* ordered Ge1.5Si1.5C (space group Pmm2, No. 25): PBE+D3(BJ) density of states N(E) averaged over approximately E_F ± 0.4 eV 0.157 states/eV per atom
* ordered Hf0.25Zr0.25Ti0.5Se2 (space group Pmm2, No. 25), (001)-plane biaxial strain: -1%: GFN1-xTB (tight binding) (remark: doubtful: it relaxed to a cell whose proportions differ from the given one's by over 8%) calculated band gap E_g 0.00 eV